DFT results

| Crystal | Case | Functional | Remark | Calculated initial thin-slab band gap including surface states [eV] | Energy of the highest occupied state of the initial slab, referenced to vacuum [eV] | Lowest unoccupied level of the slab relative to the vacuum level before reaction [eV] | Calculated electronic gap of the thin product slab (surface states included, no gas-phase products present) [eV] | E_HOMO of the reacted slab (E_vac = 0, any gas product removed) [eV] | Vacuum-aligned lowest unoccupied level of the product slab, free of gaseous products [eV] |
|---|---|---|---|---|---|---|---|---|---|
| α-cristobalite SiO2(101) with 4.9 single silanols per nm² | etch step (*O)SiF3 + HCl(g) + H2O(g) → *OH + H2O(g) + SiClF3(g) (HCl breaking the last Si-O back bond, with H2O as the proton's relay; once the site has reacted with 2 HF), 1.63 nm² cell | HSE06-D3(BJ)//r²SCAN+rVV10 | - | 7.73 | -9.20 | -1.47 | 7.63 | -9.25 | -1.62 |
| H-Si(111) surface with each top Si atom singly terminated | etch step (*Si)3Si(OH) + H2O2(g) → (*Si)2Si(OH)2 + *Si(OH) (H2O2 breaking the Si-Si back bond), 1.15 nm² cell | HSE06-D3(BJ)//r²SCAN+rVV10 | its k-points omit Γ, so the gap may be too wide | 1.84 | -5.22 | -3.38 | 1.95 | -5.41 | -3.46 |